## ordered PtS0.5Te0.5 [R3m], atomically thin sheet, 3-layer
PBE+D3(BJ) results
mean density of states in a window of roughly ±0.2 eV centred on EF: 0.521 states/eV per atom

## ZnSnCTe [R3m]
PBEsol results
mean density of states in a window of roughly ±0.2 eV centred on EF: 0.128 states/eV per atom

## MoO2, (100)-oriented slab, t ≈ 9 Å, outermost O atoms replaced with S
PW91 results
mean density of states in a window of roughly ±0.2 eV centred on EF: 0.400 states/eV per atom
spin polarisation near the Fermi level: -1.71 %
maximum site-projected spin moment: 1.557 μ_B

## ZrSe3 [P2_1/m], atomically thin sheet, 2-layer
LDA results
remark: doubtful
mean density of states in a window of roughly ±0.2 eV centred on EF: 0.106 states/eV per atom

## PdNi [R-3m], (10-10) surface plane, film thickness 3.8 Å
PBEsol results
mean density of states in a window of roughly ±0.2 eV centred on EF: 1.770 states/eV per atom
spin polarisation near the Fermi level: -69.01 %
maximum site-projected spin moment: 0.908 μ_B

## ordered PtGe0.5Si0.5 [Pmn2_1], (100) surface plane, film thickness 7.2 Å
WC results
mean density of states in a window of roughly ±0.2 eV centred on EF: 0.399 states/eV per atom

## Ti2NbN3 [I4/mmm], (001) surface plane, film thickness 6.4 Å
r2SCAN+rVV10 results
mean density of states in a window of roughly ±0.2 eV centred on EF: 0.331 states/eV per atom

## ZrPtSi2 [Pmc21], (010) surface, 20.8 Å film
PBEsol results
mean density of states in a window of roughly ±0.2 eV centred on EF: 0.605 states/eV per atom

## 3R-Nb2CS2, atomically thin sheet, 2-layer
rev-vdW-DF2 results
mean density of states in a window of roughly ±0.2 eV centred on EF: 0.317 states/eV per atom

## LaSbTe [P4/nmm], (100) surface plane, film thickness 6.5 Å
PBE results
remark: doubtful
mean density of states in a window of roughly ±0.2 eV centred on EF: 0.770 states/eV per atom

## Ti5CN4 [Immm], (010) surface plane, film thickness 8.5 Å
r2SCAN results
mean density of states in a window of roughly ±0.2 eV centred on EF: 0.361 states/eV per atom

## CuZnSe2 [R3m]
PBE results
mean density of states in a window of roughly ±0.2 eV centred on EF: 0.523 states/eV per atom
average vF: 4.214 10⁵ m/s
polycrystalline shear modulus in the Voigt-Reuss-Hill approximation: 16.43 GPa
VRH Young's modulus: 44.83 GPa
C11: 81.56 GPa
C12: 42.72 GPa

## tetragonal FeTe [P4/nmm], atomically thin sheet, 1L
optB88-vdW results
remark: doubtful
mean density of states in a window of roughly ±0.2 eV centred on EF: 0.561 states/eV per atom
spin polarisation near the Fermi level: -1.42 %

## bcc In, (111) surface plane, film thickness 5.5 Å
r2SCAN+rVV10 results
remark: doubtful
mean density of states in a window of roughly ±0.2 eV centred on EF: 0.519 states/eV per atom

## GaAl3As4 [P-3m1], (11-20) surface, 9.3 Å film
PBE results
mean density of states in a window of roughly ±0.2 eV centred on EF: 0.341 states/eV per atom

## ordered Ta2Se0.5S0.5 [P4mm], atomically thin sheet, 1L
PBEsol results
mean density of states in a window of roughly ±0.2 eV centred on EF: 0.639 states/eV per atom

## NaCl-type LuBi
vdW-DF-cx results
mean density of states in a window of roughly ±0.2 eV centred on EF: 0.149 states/eV per atom

## cubic ZrC
PBE results
mean density of states in a window of roughly ±0.2 eV centred on EF: 0.151 states/eV per atom
average vF: 5.638 10⁵ m/s

## NiZnGa4 [C2/m], (100) surface plane, film thickness 10.0 Å
LDA results
remark: doubtful: the k-mesh, or the interpolation on it, may be too coarse
mean density of states in a window of roughly ±0.2 eV centred on EF: 0.405 states/eV per atom

## NaCl-type LaTe, (001) surface plane, film thickness 9.7 Å
PBE+SOC results
mean density of states in a window of roughly ±0.2 eV centred on EF: 0.626 states/eV per atom

## LaAl2Ge2 [P-3m1]
PBEsol results
mean density of states in a window of roughly ±0.2 eV centred on EF: 0.374 states/eV per atom

## ordered MoS0.25Te1.75 [Pm], atomically thin sheet, 2-layer
PBE+D3(BJ) results
mean density of states in a window of roughly ±0.2 eV centred on EF: 0.327 states/eV per atom

## BaPtSi3 [I4mm], (100) surface plane, film thickness 8.8 Å
AM05 results
mean density of states in a window of roughly ±0.2 eV centred on EF: 0.411 states/eV per atom

## FeAl [Pm-3m], (110) surface plane, film thickness 4.0 Å
PW91 results
mean density of states in a window of roughly ±0.2 eV centred on EF: 1.017 states/eV per atom
spin polarisation near the Fermi level: -49.74 %
maximum site-projected spin moment: 2.002 μ_B

## orthorhombic MnCoSi [Pnma], (010) surface plane, film thickness 3.6 Å
PBEsol results
mean density of states in a window of roughly ±0.2 eV centred on EF: 0.834 states/eV per atom
spin polarisation near the Fermi level: -10.51 %
maximum site-projected spin moment: 3.093 μ_B

## CuAu-type NaBi, (110) surface plane, film thickness 4.8 Å
r2SCAN+D4 results
mean density of states in a window of roughly ±0.2 eV centred on EF: 0.253 states/eV per atom

## Ta3Ga2, (100) film, about 10 Å thick
PBEsol results
mean density of states in a window of roughly ±0.2 eV centred on EF: 0.665 states/eV per atom

## MnS, (001)-oriented slab, around 12 Å in thickness
PBEsol results
remark: not the ground state
mean density of states in a window of roughly ±0.2 eV centred on EF: 0.610 states/eV per atom
spin polarisation near the Fermi level: -24.14 %
maximum site-projected spin moment: 3.970 μ_B

## Mg2Zn [I4/mmm], (101) surface plane, film thickness 9.3 Å
PBE results
remark: doubtful
mean density of states in a window of roughly ±0.2 eV centred on EF: 0.498 states/eV per atom

## TaPbS2 [P6_3/mmc], (11-20) surface plane, film thickness 8.2 Å
LDA results
remark: doubtful
mean density of states in a window of roughly ±0.2 eV centred on EF: 0.521 states/eV per atom

## CuAl [R-3m], (11-20) surface plane, film thickness 4.1 Å
r2SCAN results
mean density of states in a window of roughly ±0.2 eV centred on EF: 0.592 states/eV per atom

## MoC, (10-10)-oriented slab, t ≈ 10 Å, outermost C atoms replaced with As
PBE results
mean density of states in a window of roughly ±0.2 eV centred on EF: 0.601 states/eV per atom